Calculated properties

DFT-HSE06 gives a (10-10)-oriented film of Al3Pd2RhHf3 (about 12 Å thick (on the ordered crystal's own axes)) a density of states within about 0.2 eV of the Fermi level of 0.525 states/eV per atom.

r2SCAN+rVV10 predicts that a Nb-on-Zr substitution in Zr2Y3N4 in #164 (1 in 8) has a density of states within about 0.4 eV of the Fermi level of 0.363 states/eV per atom.

DFT-HSE06 predicts that W2CoRuCu3Ni in C2/m has a theoretical band gap of 0.00 eV.

DFT-PBEsol predicts that TbCuGe in P63mc has a density of states within about 0.2 eV of the Fermi level of 2.484 states/eV per atom, a spin polarisation near the Fermi level of -92.02 % and a largest spin moment on one atom of 5.885 μB.

vdW-DF-cx predicts that LiMgH3 in R-3 has a mean electron mass of 0.51 electron masses.

rMS-RPBEl gives MoV in #221 a theoretical band gap of 0.00 eV.

PET-MAD-S 1.6 (machine-learned potential) predicts that Sn5Sr in #71 has a shear modulus (Hill average) of 20.02 GPa, a Young's modulus (Hill average) of 51.31 GPa, a Poisson's ratio (Hill average) of 0.282, a longitudinal speed of sound in a polycrystal of 3.209 km/s, a transverse speed of sound in a polycrystal of 1.770 km/s and an elastic Debye temperature of 190.1 K.

DFT-PBEsol predicts that the (101) facet of Ga10NiLa2 in #139 (12.7 Å film) has a work function of 4.15 eV.

DFT-PBEsol gives wolframite-type MoMgO4 in #13 a shear modulus (Hill average) of 38.38 GPa, a Young's modulus (Hill average) of 105.3 GPa and a Poisson's ratio (Hill average) of 0.372.

DFT-HSE06 predicts that an O-on-S substitution (site 1 of 2) in Cu2MgSiS3Se in #8 (1 in 15) has a lattice constant a of 5.439 Å, a lattice constant b of 5.442 Å, a lattice constant c of 6.550 Å, a mean distance from the doped site to its 4 nearest neighbours of 2.434 Å and a change in volume per atom of -0.073 %.

DFT-PBEsol gives a Zn-on-Cu substitution (site 4 of 4) in Al3Cu4PtCo2 in #156 (1 in 12) a substitution energy of -0.38 eV.

PET-OMat-S (machine-learned potential) predicts that an In-on-Al substitution in AlAg in #227 (1 in 16) has a substitution energy of 0.34 eV.